NbPd7 (Cmmm) was studied in DFT (r2SCAN), where its magnetic moment equals 0.00 μB per atom.
Zn2GeTe4 (No. 121) was studied in r²SCAN+rVV10, where its magnetic moment equals 0.00 μB per atom.
Within r²SCAN+rVV10, Nb3Al2 (P4/mbm) is found to have a magnetic moment of 0.00 μB per atom.
Within r²SCAN+rVV10, NdW6Te8 (No. 148) (remark: 4f moments left out) is found to have a magnetic moment of 0.00 μB per atom.
Within DFT (r2SCAN), lithium hexaboride (LiB6) (No. 221) is found to have a magnetic moment of 0.00 μB per atom.
Within DFT (r2SCAN), BaMn2O4 (No. 11) is found to have a magnetic moment of 0.00 μB per atom.
La4Sb2O9 (No. 1) was studied in r²SCANh, where its magnetic moment equals 0.00 μB per atom.
Within DFT (r2SCAN), Sr2SeS (No. 166) is found to have a magnetic moment of 0.00 μB per atom.